Computed values

DFT (r2SCAN) gives Y2Ga3 (space group No. 63) an avg. Bader charge (Y) of 1.61 e and an avg. Bader charge (Ga) of -1.07 e.
DFT (r2SCAN) predicts that Sc8P3Te4S (space group No. 166) has an avg. Bader charge (Sc) of 1.61 e, an avg. Bader charge (P) of -2.02 e, an avg. Bader charge (Te) of -1.30 e and an avg. Bader charge (S) of -1.64 e.
DFT (r2SCAN) gives Y8CoIn3 (space group P63mc) an avg. Bader charge (Y) of 1.29 e, an avg. Bader charge (Co) of -3.07 e and an avg. Bader charge (In) of -2.43 e.
DFT (r2SCAN) gives NbCu3 (space group No. 59) an avg. Bader charge (Nb) of 1.18 e and an avg. Bader charge (Cu) of -0.39 e.
r²SCAN+U gives Mn2Ti3Sn(PO4)6 (space group No. 146) an avg. Bader charge (Mn) of 1.62 e, an avg. Bader charge (Ti) of 2.28 e, an avg. Bader charge (Sn) of 2.75 e, an avg. Bader charge (P) of 3.91 e and an avg. Bader charge (O) of -1.51 e.
DFT (r2SCAN) predicts that Pt5CuAg2 (space group No. 139) has an avg. Bader charge (Pt) of -0.19 e, an avg. Bader charge (Cu) of 0.51 e and an avg. Bader charge (Ag) of 0.23 e.
r²SCAN+rVV10 gives Cs2TlBaBr6 (space group P21/c) an avg. Bader charge (Cs) of 0.85 e, an avg. Bader charge (Tl) of 0.91 e, an avg. Bader charge (Ba) of 1.54 e and an avg. Bader charge (Br) of -0.69 e.
DFT (r2SCAN) gives YMg2Ag3 (space group P4/mmm) an avg. Bader charge (Y) of 1.57 e, an avg. Bader charge (Mg) of 1.53 e and an avg. Bader charge (Ag) of -1.55 e.
DFT (r2SCAN) predicts that Sr4RhTaO8 (space group No. 65) has an avg. Bader charge (Sr) of 1.60 e, an avg. Bader charge (Rh) of 1.39 e, an avg. Bader charge (Ta) of 2.92 e and an avg. Bader charge (O) of -1.34 e.
DFT (r2SCAN) predicts that Nb2RhPt6 (space group C2/m) has an avg. Bader charge (Nb) of 1.64 e, an avg. Bader charge (Rh) of -0.23 e and an avg. Bader charge (Pt) of -0.51 e.
r²SCAN+rVV10 gives YAuS2 (space group R-3m) an avg. Bader charge (Y) of 2.05 e, an avg. Bader charge (Au) of 0.17 e and an avg. Bader charge (S) of -1.11 e.
r²SCAN+U gives ZnCoGe2O6 (space group No. 2) an avg. Bader charge (Zn) of 1.41 e, an avg. Bader charge (Co) of 1.45 e, an avg. Bader charge (Ge) of 2.45 e and an avg. Bader charge (O) of -1.29 e.